bare cubic TaN(100), distorted, reaction Ta(NMe2)5 → Ta(NMe2)4* + NMe2* (Ta(NMe2)5 = pentakis(dimethylamido)tantalum) at a full inhibitor layer of acetic acid (bound by AcOH → C2H3O2* + ½ H2; 5.2 per nm²), less one molecule per cell,, 1.54 nm² cell, gas at 10 Pa / transition-state theory on optB88-vdW//r2SCAN+rVV10 (remark: not checked against measurements; from a constrained structure, not a true saddle; its electronic state is in doubt; the ideal slab's distortion is peculiar to this cell; with estimated vibrations) / Arrhenius activation energy of the reaction from the adsorbed state (250 °C) 1.83 eV / log10 of the rate constant of the reaction from the adsorbed state in s⁻¹ (250 °C) -7.4 / log10 of the forward rate per site in s⁻¹, ignoring the reverse reaction (250 °C) -11.0
amorphous HfO2 with 6.7 OH per nm², carrying the product of O-H* + Ru(C6H6)(chd) → O-Ru(C6H6)(chd·H)*, reaction Ru(C6H6)(chd·H)* + H2 → RuH(C6H6)(chd·H)* + H* (with that H on an atom that held the fragment), 1.19 nm² cell, gas at 10 Pa / transition-state theory on HSE06-D3(BJ)//r2SCAN+rVV10 (remark: not checked against measurements; a barrierless path may exist; a lower path may exist; one patch of a glass that a learned potential made; the product can fall back, so it assumes a further step that takes 1 s; with estimated vibrations) / log10 of the net rate per site in s⁻¹, ignoring competing reactions (150 °C) -16.5 / log10 of the net rate per site in s⁻¹, ignoring competing reactions (250 °C) -13.9 / log10 of the net rate per site in s⁻¹, ignoring competing reactions (350 °C) -13.4 / log10 of the net rate per site in s⁻¹, ignoring competing reactions (450 °C) -13.1
a-Al2O3 with an OH site density of 7.2 sites/nm², reaction O-H* + InCp → O-In* + CpH (InCp = (cyclopentadienyl)indium) at a full inhibitor layer of aniline (bound by aniline + OH* → C6H6N* + H2O; 4.5 per nm²), 1.11 nm² cell, gas at 10 Pa / transition-state theory on ωB97M-V//r2SCAN+rVV10 (remark: not checked against measurements; one patch of a glass that a learned potential made; the slab has a lower form; with estimated vibrations) / log10 of the net rate per site in s⁻¹, ignoring competing reactions (150 °C) -17.3 / log10 of the net rate per site in s⁻¹, ignoring competing reactions (250 °C) -13.9 / log10 of the net rate per site in s⁻¹, ignoring competing reactions (350 °C) -11.6
clean TiN(100), reaction SiC3H9* + Cl* → SiC2H6Cl* + CH3* at a full inhibitor layer of chlorotrimethylsilane (bound by SiMe3Cl → SiC3H9* + Cl*; 2.2 per nm²), 1.78 nm² cell / r2SCAN+rVV10 / Si-C distance at the transition state (a bond that the reaction breaks) 2.73 Å / lower bound on the transition state's imaginary frequency 199 cm-1 / zero-point correction to the activation barrier -0.07 eV
model native oxide of Mo: a-MoO3, 4.1 OH nm⁻², reaction O-H* + Ru(EtCp)2 → O-Ru(EtCp)* + EtCpH (Ru(EtCp)2 = bis(ethylcyclopentadienyl)ruthenium) at a full inhibitor layer of aniline (bound by aniline + OH* → C6H6N* + H2O; 2.7 per nm²), less one molecule per cell,, 1.46 nm² cell / r2SCAN+rVV10 (remark: an unconfirmed saddle; one patch of a glass that a learned potential made) / Bader charge of the reacting O atom at the transition state -1.10 e / Bader charge of the reacting H atom at the transition state 0.23 e / Bader charge of the reacting Ru atom at the transition state 0.67 e / Bader charge of the reacting C atom at the transition state -0.10 e
α-cristobalite SiO2(101) surface with 4.9 Cl atoms per nm², reaction Cl* + Hf(NEtMe)4 → NEtMe* + HfCl(NEtMe)3 (Hf(NEtMe)4 = tetrakis(ethylmethylamido)hafnium), 1.63 nm² cell, gas at 10 Pa / transition-state theory on optB88-vdW//r2SCAN+rVV10 (remark: r2SCAN+rVV10 missed its lab check on sticking probabilities; a lower path may exist) / log10 of the net rate per site in s⁻¹, ignoring competing reactions (150 °C) -5.2 / log10 of the net rate per site in s⁻¹, ignoring competing reactions (250 °C) -5.1 / log10 of the net rate per site in s⁻¹, ignoring competing reactions (350 °C) -5.0 / log10 of the net rate per site in s⁻¹, ignoring competing reactions (450 °C) -4.9
β-Si3N4(0001) with 6.0 × 10¹⁴ cm⁻² OH and 6.0 × 10¹⁴ cm⁻² NH, reaction O-H* + Si(nPr)(OMe)3 → O-Si(nPr)(OMe)2* + MeOH (Si(nPr)(OMe)3 = trimethoxy(propyl)silane), 1.50 nm² cell, gas at 10 Pa / transition-state theory on HSE06-D3(BJ)//r2SCAN+rVV10 (remark: r2SCAN+rVV10 missed its lab check on sticking probabilities; a lower path may exist; the slab has a lower form) / Arrhenius activation energy of the reaction from the adsorbed state (250 °C) 1.16 eV / log10 of the rate constant of the reaction from the adsorbed state in s⁻¹ (250 °C) 0.4 / log10 of the reverse rate constant in s⁻¹ (250 °C) 1.1 / log10 of the reaction probability per collision (250 °C) -9.9
clean Cu(111), reaction AlEt3 → AlEt2* + Et* (AlEt3 = triethylaluminium) at a full inhibitor layer of aniline (bound by aniline → C6H6N* + ½ H2; 5.4 per nm²), 1.48 nm² cell, gas at 10 Pa / transition-state theory on rev-vdW-DF2//r2SCAN+rVV10 (remark: not checked against measurements; a structure isn't fully relaxed; a surface atom is drawn up, over an unknown barrier; an inhibitor lifts off the surface, over an unknown barrier; from a constrained structure, not a true saddle; includes a rearrangement of the surface; the inhibitors move aside, over an unknown barrier; with estimated vibrations) / log10 of the rate constant of the reaction from the adsorbed state in s⁻¹ (250 °C) -26.7
Mo(110), with half a layer of O in threefold hollows (2×1), reaction MoCl5 → MoCl4* + Cl* at a full inhibitor layer of (dimethylamino)trimethylsilane (bound by SiMe3(NMe2) → SiC3H9* + C2H6N*; 1.1 per nm²), 1.82 nm² cell, gas at 10 Pa / transition-state theory on r2SCAN+rVV10 (remark: not checked against measurements; an upper limit; other bonds change too; the inhibitors move aside, over an unknown barrier; with estimated vibrations) / log10 of the net rate per site in s⁻¹, ignoring competing reactions (250 °C) 4.1 / log10 of the net rate per site in s⁻¹, ignoring competing reactions (400 °C) 4.1 / log10 of the net rate per site in s⁻¹, ignoring competing reactions (550 °C) 4.0
native cobalt oxide, modelled as wurtzite CoO(0001) with 5.7 bridging OH/nm², MoO2Cl2 adsorbed on a full inhibitor layer of acetylacetone (enol) (bound by Hacac + OH* → C5H7O2* + H2O; 2.8 per nm²), less one molecule per cell,, 1.40 nm² cell / transition-state theory on rev-vdW-DF2//r2SCAN+rVV10 (remark: not checked against measurements; this method nearly closes the oxide's gap; with estimated vibrations) / Arrhenius activation energy of molecular desorption (400 °C) 2.90 eV / log10 of the rate constant of molecular desorption in s⁻¹ (250 °C) -10.2 / log10 of the rate constant of molecular desorption in s⁻¹ (400 °C) -4.0 / log10 of the rate constant of molecular desorption in s⁻¹ (550 °C) 0.0
ZnO(0001) (wurtzite, hydroxylated, bridging OH 5.6/nm²), reaction MoCl5 → MoCl3* + Cl* + Cl* (in which further bonds part too), 1.08 nm² cell / HSE06-D3(BJ)//r2SCAN+rVV10 (remark: r2SCAN+rVV10 missed its lab check on barriers; a lower path may exist; includes a rearrangement of the surface; other bonds change too; the polar slab has an unscreened field) / activation barrier (from the adsorbed state) 0.56 eV
native oxide of tungsten, modeled as amorphous WO3 with 4.1 OH per nm², reaction Mo(NMe2)4 → Mo(NMe2)3* + NMe2* (Mo(NMe2)4 = tetrakis(dimethylamido)molybdenum), 1.46 nm² cell, gas at 10 Pa / transition-state theory on rev-vdW-DF2//r2SCAN+rVV10 (remark: this method missed its lab check on sticking probabilities; from a constrained structure, not a true saddle; its electronic state is in doubt; one patch of a glass that a learned potential made; the product can fall back, so it assumes a further step that takes 1 s; with estimated vibrations) / log10 of the net rate per site in s⁻¹, ignoring competing reactions (150 °C) 2.8 / log10 of the net rate per site in s⁻¹, ignoring competing reactions (250 °C) 1.3 / log10 of the net rate per site in s⁻¹, ignoring competing reactions (350 °C) -1.4 / log10 of the net rate per site in s⁻¹, ignoring competing reactions (450 °C) -3.4
Si0.5Ge0.5(100), with OH on each dimer's Si and H on its Ge, on alternate sides of the row, reaction O-H* + MoF6 → O-MoF5* + HF, 1.22 nm² cell, gas at 10 Pa / transition-state theory on HSE06-D3(BJ)//r2SCAN+rVV10 (remark: r2SCAN+rVV10 missed its lab check on sticking probabilities; an electron probably moves on adsorption; its electronic state is in doubt; one random arrangement of the alloy) / log10 of the net rate per site in s⁻¹, ignoring competing reactions (150 °C) 3.7 / log10 of the net rate per site in s⁻¹, ignoring competing reactions (250 °C) 3.3 / log10 of the net rate per site in s⁻¹, ignoring competing reactions (350 °C) 2.7 / log10 of the net rate per site in s⁻¹, ignoring competing reactions (450 °C) 2.3
4H-SiC(0001) slab with every top-layer silicon atom terminated by one OH group, (cyclopentadienyl)tris(dimethylamido)hafnium adsorbed, 0.98 nm² cell / r2SCAN+rVV10 (remark: on the hexagonally stacked one of this polytype's two terraces) / change in the cell's dipole moment on adsorption (positive if its positive end points outward) 0.02 e Å / zero-point correction to the adsorption energy 0.04 eV / harmonic entropy of adsorption (250 °C, 1 bar) -216 J/(mol K)
clean Ru(0001), reaction Ru(tmm)(CO)3 → Ru(tmm)(CO)2* + CO* (Ru(tmm)(CO)3 = tricarbonyl(trimethylenemethane)ruthenium) at a full inhibitor layer of 1,3-diisopropylimidazol-2-ylidene (bound by IiPr → C9H15N2* + ½ H2; 1.9 per nm²), less one molecule per cell,, 1.57 nm² cell, gas at 10 Pa / transition-state theory on rev-vdW-DF2//r2SCAN+rVV10 (remark: not checked against measurements; a higher saddle may lie on the way; the product can fall back, so it assumes a further step that takes 1 s; with estimated vibrations) / log10 of the net rate per site in s⁻¹, ignoring competing reactions (150 °C) 3.1 / log10 of the net rate per site in s⁻¹, ignoring competing reactions (250 °C) 2.5 / log10 of the net rate per site in s⁻¹, ignoring competing reactions (350 °C) 2.1
clean W(110), reaction SiH3(NSi2H6) → SiH2(NSi2H6)* + H* at a full inhibitor layer of butanethiol (bound by BuSH → C4H9S* + ½ H2; 6.1 per nm²), less one molecule per cell,, 1.48 nm² cell, gas at 10 Pa / transition-state theory on r2SCAN+rVV10 (remark: not checked against measurements; from a constrained structure, not a true saddle; other bonds change too; the reference layer relaxed to a lower form; the top may be a constrained point on the way into the layer; with estimated vibrations) / Arrhenius activation energy of the reaction from the adsorbed state (250 °C) 0.41 eV / log10 of the prefactor of the reaction from the adsorbed state in s⁻¹ (250 °C) 12.1 / log10 of the rate constant of the reaction from the adsorbed state in s⁻¹ (250 °C) 8.1 / log10 of the reverse rate constant in s⁻¹ (250 °C) -5.3 / log10 of the reaction probability per collision (250 °C) -5.2